## monoclinic Au1 Pd6 Sb2 (010) in C2/m, t_film = 8.3 Å
GGA-PBEsol results
electron work function: 4.89 eV